| Compound | Space group | Functional | Remark | Highest optical phonon frequency at Γ [cm⁻¹] |
|---|---|---|---|---|
| Pd8AgAu | P2/m | EAM (force field) | without LO-TO splitting | 204 |
| ordered BaMg0.75Cd0.25 | P4/mmm, No. 123 | PET-OMAD-S (machine-learned potential) | without LO-TO splitting | 154 |
| C8H2Cl4O4 | C2/m, No. 12 | rVV10 | without LO-TO splitting | 2891 |
| NaGeBi | P63mc, No. 186 | PET-OMat-S (machine-learned potential) | without LO-TO splitting | 192 |
| K2H4CoS2O10 | P-1, No. 2 | MACE-MPA-0 (machine-learned potential) | without LO-TO splitting | 3458 |
| C4H6O2Te2 | P-1 | r²SCAN+D3(BJ) | without LO-TO splitting | 3154 |
| CuPtBa2Sb2 | P-6m2, No. 187 | MACE-MPA-0 (machine-learned potential) | without LO-TO splitting | 156 |
| Sn5Si3 | P-4m2 | MACE-MPA-0 (machine-learned potential) | without LO-TO splitting | 335 |